Computed values

Calculations on a surface Mo atom (bonded to 10 Mo, and to Zn and C of the adsorbate; 0.1 Å above the adsorbate-free surface's top heavy atom) beside intact adsorbed ZnMe2 on clean Mo(110) surface (coverage 0.89 per nm²) with r2SCAN on r2SCAN+rVV10 geometries (remark: at best metastable, as a reacted form is lower) yield a Bader charge of Mo (ground state) of 0.12 e and a Bader charge of Mo (with the core hole, counting its charge) of -0.33 e.